DFT results

| Crystal | Symmetry | Method | Result |
|---|---|---|---|
| Ca2AgGa7 | P-4m2 | DFT-r2SCAN | Ca-site V_zz 0.87 ×10²¹ V/m²; Ca quadrupolar asymmetry parameter η_Q 0.96; Ca NQCC (absolute value) 0.855 MHz; highest zero-field quadrupole resonance frequency of the Ca nuclei 0.165 MHz; Ag-site V_zz -5.06 ×10²¹ V/m²; Ag quadrupolar asymmetry parameter η_Q 0.00 |
| SrTiH5 | #62 | DFT-HSE06 | calculated smallest valence-to-conduction band separation at the same k-point 1.87 eV |
| Tl-1212 TlSr2CaCu2O7 | - | DFT-r2SCAN | ε_2^inter(0.5 eV) 13; ε_2^inter(0.75 eV) 9.9; ε_2^inter(1 eV) 5.9; ε_2^inter(1.25 eV) 4.3; ε_2^inter(1.5 eV) 2.7; ε_2^inter(2 eV) 1.2 |
| Ca8Ni2Zn | #8 | DFT-r2SCAN | Ni-site V_zz -1.95 ×10²¹ V/m²; Ni quadrupolar asymmetry parameter η_Q 0.38; Ni NQCC (absolute value) 7.63 MHz; highest zero-field quadrupole resonance frequency of the Ni nuclei 3.91 MHz; Zn-site V_zz -1.86 ×10²¹ V/m²; Zn quadrupolar asymmetry parameter η_Q 0.80 |
| SrLaPt2 | #123 | DFT-r2SCAN | mean net atomic charge of Sr from Bader analysis 1.37 e; mean net atomic charge of La from Bader analysis 1.53 e; mean net atomic charge of Pt from Bader analysis -1.45 e |
| Ba2H3Br | #164 | DFT-r2SCAN | m_e* 0.54 mₑ |
| Rb3Sb2OCl10 | I4/mmm | r²SCAN+rVV10 | volume-normalized absorption cross section of a small nanosphere in water (400–700 nm) 2.1 μm²/μm³; volume-normalized absorption cross section of a small nanosphere in water (700–1350 nm) 4.0 μm²/μm³ |
| CaSn2O5 | Cmcm | r²SCAN + SOC | energy separation of the spin-split valence bands 0.00 meV; valence-band linear Rashba/Dresselhaus spin-splitting coefficient 0.00 eV Å; spin-splitting energy ΔE (CB) 0.00 meV; linear spin-splitting coefficient of the conduction band 0.00 eV Å |
| Y2PtZn | #225 | DFT-r2SCAN | lightness in the CIE L*a*b* color space 68; CIE a* 13; b* (CIELAB color) 11; CIELAB chroma 17 |
| Sc2IrGe2 | #12 | DFT-r2SCAN | lightness in the CIE L*a*b* color space 75; CIE a* -2; b* (CIELAB color) 4; CIELAB chroma 4 |
| CaIrAuGa2 | P4/nmm | DFT-r2SCAN | ε_1 at 633 nm -9.0; imaginary part of the dielectric function at 633 nm 16 |
| Tl(NO3)3·3H2O | R-3 | r²SCAN+rVV10 | average Bader volume of Tl 14.3 Å3; average Bader volume of N 5.4 Å3; average Bader volume of H 1.7 Å3; average Bader volume of O 14.0 Å3 |
| Y2Ag3SnSe6 | #12 | DFT-r2SCAN | electron occupation of the 4p subshell per selenium atom 4.7; Se 4p-band center vs. E_F (occupied states) -2.91 eV |
| Ca3Cu2Ga7 | #166 | DFT-r2SCAN | resistivity × MFP, worst axis 19.9 ×10⁻¹⁶ Ω m² |
| V(PO4)(OH) | #2 | r²SCAN+U | average Bader volume of V 6.7 Å3; average Bader volume of H 1.9 Å3; average Bader volume of P 2.7 Å3; average Bader volume of O 14.6 Å3 |
| ScNi3Ga2 | #191 | DFT-r2SCAN | reflectance at 450 nm 40 %; reflectance at 550 nm 50 %; reflectance at 633 nm 52 %; reflectance at 650 nm 55 % |